Calculated properties

| Crystal | System | Method | Remark | Result |
|---|---|---|---|---|
| amorphous Si2N2O with 1.7 NH2, 3.4 OH and 3.4 NH per nm² | reaction NH2* + aniline → NHPh* + NH3, 1.18 nm² cell | ωB97M-V//r2SCAN+rVV10 | r2SCAN+rVV10 missed its lab check on barriers; a lower path may exist; its edge-sharing tetrahedra may be unusually reactive; one patch of a glass that a learned potential made; the slab has a lower form | surface reaction barrier starting from the adsorbed state 1.66 eV; ΔETS (vs. separated reactants) 0.82 eV |
| thermal ALD of TiAl on Al-terminated γ-TiAl(110) from Ti(N(CH3)2)4, then Al(CH3)3 | doses: 10 Pa for 2 s then 100 Pa for 10 s, with 5 s purges | a mean-field microkinetic model on optB88-vdW//rev-vdW-DF2 (worse than guessing on published processes) | this model missed its lab check; the model has no sink for the precursor's carbon, so any that stays limits growth; saturation is unsure, as dense layers rebuild the surface; the cycles deposit an excess of the co-reactant's metal, with solid AlN favoured | net areal density of Al atoms added per cycle at 400 °C 1.3 atoms/nm²; net areal density of Ti atoms added per cycle at 400 °C 0.00 atoms/nm² |